Simulation summary

hydroxylated α-quartz SiO$_2$(0001) (9.7 geminal silanols/nm²), etch step (*O)2SiF(OH) + HF(g) + NH3(g) → (*O)2SiF2 + H2O(g) + NH3(g) (HF replacing OH, with NH3 as the proton's relay), 1.44 nm² cell by r²SCAN+rVV10 (remark: a lower adsorbed state, with the proton already passed, may exist; a proton is already shared or passed in the adsorbed state) → zero-point correction to the co-adsorption energy of both molecules before reaction 0.20 eV
silicon (100)-(2×1) with a single hydrogen on each dimer atom, etch step (*Si)2(*SiH)Si(OH) + H2O(g) + NH3(g) → (*Si)2Si(OH)2 + *SiH2 + NH3(g) (H2O breaking the Si-Si dimer bond, with NH3 as the proton's relay), 1.18 nm² cell by r²SCAN+rVV10 → zero-point correction to the co-adsorption energy of both molecules before reaction 0.19 eV, zero-point correction to the reaction energy (from the separated reactants to the separated products) 0.02 eV
GaN(0001), with three F for every four top Ga atoms, etch step *GaF2 + *N + HF(g) + HF(g) → *GaF2-F + *N-H + HF(g) (HF splitting its H-F bond over GaF2 and N, with a second HF as the proton's relay), 1.05 nm² cell by r²SCAN+rVV10 (remark: the polar slab has an unscreened field) → zero-point correction to the co-adsorption energy of both molecules before reaction 0.10 eV
germanium (100) surface in the 2×1 reconstruction with one chlorine atom at each end of every dimer, etch step (*Ge)2(*GeCl)GeCl + H2O(g) + H2O(g) → (*Ge)2(*GeCl)Ge(OH) + HCl(g) + H2O(g) (H2O replacing Cl, with a second H2O as the proton's relay), 1.28 nm² cell by r²SCAN+rVV10 → zero-point correction to the co-adsorption energy of both molecules before reaction 0.15 eV, zero-point correction to the reaction energy (from the separated reactants to the separated products) -0.06 eV
β-Si3N4(0001) with 6.0 NH2 and 6.0 NH per nm², etch step (*N)2(*NH)Hf(NH2) + HF(g) + H2O(g) → (*N)2(*NH)HfF + H2O(g) + NH3(g) (HF replacing NH2, with H2O as the proton's relay; Hf in place of the reacting Si atom; the site also has a dative bond to *NH), 1.50 nm² cell by r²SCAN+rVV10 (remark: a lower adsorbed state, with the proton already passed, may exist) → zero-point correction to the co-adsorption energy of both molecules before reaction 0.16 eV
fluorinated m-HfO$_2$($\bar{1}$11), F areal density 18.3 × 10¹⁴ cm⁻², etch step *HfF5 + *O + HF(g) + H2O(g) → *HfF5-F + *O-H + H2O(g) (HF splitting its H-F bond over HfF5 and O, with H2O as the proton's relay), 1.31 nm² cell by r²SCAN+rVV10 (remark: the surface is metastable, as it has a lower form) → zero-point correction to the co-adsorption energy of both molecules before reaction 0.22 eV
AlN(0001), with OH on three in four of the top Al atoms and H2O on the rest, etch step *Al + *OH + HF(g) + H2O(g) → *Al-F + H2O(g) + H2O(g) (HF turning OH into H2O, with H2O as the proton's relay), 1.00 nm² cell by r²SCAN+rVV10 (remark: the polar slab has an unscreened field; the surface is metastable, as it has a lower form) → zero-point correction to the co-adsorption energy of both molecules before reaction 0.19 eV
chlorinated (110) surface of rutile TiO$_2$ bearing 2.6 Cl/nm² at terminal sites and 2.6 Cl/nm² at bridging sites, etch step *TiCl2 + *O + HF(g) + H2O(g) → *TiCl2-F + *O-H + H2O(g) (HF splitting its H-F bond over TiCl2 and O, with H2O as the proton's relay), at a site where one Ti atom starts bonded to O at 1.83, O at 1.84, O at 1.96, O at 2.01, Cl at 2.47, Cl at 2.50 Å, 1.15 nm² cell by r²SCAN+rVV10 (remark: includes the strain of a crowded layer; sensitive to the slab's thickness) → zero-point correction to the co-adsorption energy of both molecules before reaction 0.16 eV